DFT results

Ir2TaSc (space group Pm, #6) by DFT-r2SCAN → states at Fermi level with spin-orbit coupling 0.49 per eV per atom, cohesive energy with spin-orbit coupling 6.87 eV/atom
Ga2Si2O7 (space group P21/c, #14) by DFT-r2SCAN → elastic constant (C46) 4.7 GPa
Ni3Ta (space group P21/m, #11) by DFT-r2SCAN → bulk modulus 244 GPa
Ag5Mg4Ca (space group P4/mmm, #123) by DFT-r2SCAN → permittivity at 633 nm (ε1) -17, permittivity at 633 nm (ε2) 13